Simulation summary

Task: estimate the r²SCAN result for aluminum dissolved at low concentration in tetragonal Ti8GaN4 (I4/m).
Answer: heat of solution of Al -1.02 eV, heat of solution of Al at saturation -0.24 eV and change of volume by one atom of Al 0.9 Å³